Computed values

1. non-crystalline Si3N4 with 4.3 surface NH2 and 4.3 surface NH per square nanometer, reaction N-H* + Mo(MeCp)(CO)2(NO) → N-Mo(CO)2(NO)* + MeCpH (Mo(MeCp)(CO)2(NO) = dicarbonyl(methylcyclopentadienyl)(nitrosyl)molybdenum), 1.16 nm² supercell, gas pressure 10 Pa: transition-state theory on HSE06-D3(BJ)//r2SCAN+rVV10 (remark: r2SCAN+rVV10 missed its lab check on sticking probabilities; its edge-sharing tetrahedra may be unusually reactive; one patch of a glass that a learned potential made; the slab has a lower form; with estimated vibrations) log10 of the site-normalized net reaction rate in s⁻¹ at 150 °C, with competing channels neglected -7.4, log10 of the site-normalized net reaction rate in s⁻¹ at 250 °C, with competing channels neglected -6.4, log10 of the site-normalized net reaction rate in s⁻¹ at 350 °C, with competing channels neglected -5.7, log10 of the site-normalized net reaction rate in s⁻¹ at 450 °C, with competing channels neglected -5.2